1. Mg3Au2Zn [P-3m1, No. 164], (10-10) surface plane: r2SCAN meta-GGA work function 3.84 eV